Calculations on cubic BaSnO3 (Pm-3m) (+0.5% uniaxial strain along [001]) with r²SCAN yield an E(ε) − E(0) of 0.203 meV/atom and a uniaxial stress (tension positive) of 1.228 GPa.